Calculated properties

[r2SCAN] Bi2NiO6 in #136: density = 8.42 g/cm³, energy above competing phases = 56 meV/atom, cohesive energy = 3.89 eV/atom